Simulation summary

| crystal | symmetry | case | functional | remark | result |
|---|---|---|---|---|---|
| gas-phase ion-pair formation e⁻ + SiEt(NMe2)3 → Si(NMe2)3⁺ + C2H5⁻ + e⁻ | - | - | B2GP-PLYP-D3(BJ)//ωB97X-D3(BJ) | not checked against measurements | thermochemical onset at 0 K 8.81 eV |
| clean ruthenium (0001) surface | - | reaction MoO2Cl2 → MoO2Cl2* (between the inhibitors) at a full inhibitor layer of trimethoxy(propyl)silane (bound by Si(nPr)(OMe)3 → SiC6H15O3* + ½ H2; 1.9 per nm²), 1.57 nm² surface unit cell, gas-phase pressure of 10 Pa | transition-state theory on rev-vdW-DF2//r2SCAN+rVV10 | not checked against measurements; from a constrained structure, not a true saddle; the adsorbed precursor is ionized, so this holds only at about one per cell; the inhibitors move aside, over an unknown barrier; the top may be a constrained point on the way into the layer; with estimated vibrations | decadic logarithm of the rate coefficient in s⁻¹ for reaction out of the adsorbed state at 400 °C 6.7 |
| amorphous SiO2 with 4.1 OH per nm² | - | N atom (in a molecule with no bond to the surface; bonded to 2 C and Ta; one of 4 alike) of intact adsorbed Ta(NMe2)5, coverage 0.69 per nm² | r2SCAN on r2SCAN+rVV10 geometries | one small patch, and a learned potential made the glass; the surface is metastable, as it has a lower form; at best metastable, as a reacted form is lower | ground-state q_Bader(N) -1.24 e; QTAIM charge of N in the presence of the core hole, including the hole's charge -1.18 e; core-hole-induced increase in the adsorbate's Bader electron count (overestimates CT) 0.05; initial-state N 1s CLS range over like atoms (max − min) 0.11 eV |
| Mg₂Rh | I4/mmm, No. 139 | - | r2SCAN + Boltzmann transport with electron-phonon scattering | this method missed its lab check | a-axis phonon-limited resistivity at 295 K 6.77 μΩ·cm; phonon-limited electrical resistivity along c at 295 K 4.78 μΩ·cm; electron-phonon resistivity ρ_e-ph at 295 K (inverse of the orientationally averaged conductivity) 5.94 μΩ·cm; electron mean free path λ at 295 K, from the ρλ product and the phonon-limited resistivity 22.1 nm |
| VBr₂ + O⁻ channel of DEA to gaseous VOBr₂ | - | - | CCSD(T)//ωB97X-D3(BJ) | not checked against measurements; some of this molecule's thresholds have a large triples correction | thermochemical onset at 0 K 4.68 eV |
| layered hexagonal (held flat) GaN with B on 16.7% of the cation sites | - | clamped to the wurtzite phase's (0001) plane at +3% biaxial strain, one quasi-random Ga40B8N48 cell | HSE06 on r2SCAN+rVV10 geometries | this method missed its lab check | computed band gap (counting any defect levels) 2.58 eV |
| substrate-free ZrO₂ film with a thickness of 8 cation layers, cut parallel to the (101) plane of the polar Pca21 crystal | - | polar axis c, in-plane lattice relaxed, with areas as cut, with 1 × (OH⁻ added on the positive face and H⁺ added on the negative face) per 37 Å² cell | HSE06 on r2SCAN+rVV10 geometries | this method missed its lab check; sensitive to the arrangement of H; the k-mesh can miss a band edge | bulk-referenced ionization potential of the positively polarized surface 6.88 eV; IP (bulk VBM, P⁻ surface) 6.92 eV |
| one ruthenium atom on an unsupported 1H-phase WSe₂ monolayer with one selenium vacancy on the upper side | - | at the saddle point for penetration through the sheet | r2SCAN+rVV10 | - | out-of-plane position relative to the sheet centre plane -0.79 Å; Bader charge of Ru -0.14 e; local magnetic moment on the Ru atom from Hirshfeld partitioning 0.00 Bohr magnetons; M_tot 0 Bohr magnetons; r_min(Ru–W) 2.25 Å; r_min(Ru–Se) 2.38 Å |